DFT results

CdIn2O4 (space group I41/amd), V substituting for Cd, 1 in 4 / r²SCAN / unit-cell edge length a: 6.473 Å / lattice parameter c: 9.197 Å / mean distance between the dopant and its 4 nearest neighbours: 1.968 Å / volumetric strain based on volume per atom: -1.042 %
L21 Co₂MnGa, aluminum substitutional on cobalt, 1 in 16 / GGA-PBEsol / unit-cell edge length a: 5.659 Å / mean distance between the dopant and its 8 nearest neighbours: 2.511 Å / volumetric strain based on volume per atom: 1.363 %
FrRb₂Ag₃Sb₂ (space group #166) / r²SCAN / unit-cell edge length a: 6.492 Å / lattice parameter c: 23.24 Å
Hf₃TaO (space group #166) / r²SCAN / unit-cell edge length a: 6.257 Å / lattice parameter c: 7.669 Å / ρ: 14.03 g/cm³ / mean nearest-neighbour distance: 2.396 Å / average distance from Ta to its 12 nearest neighbors: 3.129 Å
Cd₄Zn₃S₇ (space group #44), arsenic substitutional on sulfur (site 4 of 7), 1 in 14 / r²SCAN / unit-cell edge length a: 4.006 Å / b: 3.943 Å / lattice parameter c: 40.65 Å / mean distance between the dopant and its 4 nearest neighbours: 2.501 Å / volumetric strain based on volume per atom: 0.851 %
MgAuIn (space group #216), cadmium substitutional on indium, 1 in 16 / r²SCAN / unit-cell edge length a: 6.454 Å / mean distance between the dopant and its 4 nearest neighbours: 2.818 Å / volumetric strain based on volume per atom: -0.022 %
La₄Ga₃Sn (space group #25) / r²SCAN / unit-cell edge length a: 4.302 Å / b: 4.676 Å / lattice parameter c: 11.65 Å
BaMnZnSe₃ (space group #63), sulfur substitutional on selenium (6-fold site), 1 in 18 / r²SCAN (remark: not the ground state) / unit-cell edge length a: 4.122 Å / b: 14.04 Å / lattice parameter c: 10.37 Å / average distance from the dopant site to its nearest neighbor: 2.309 Å / volumetric strain based on volume per atom: -0.490 %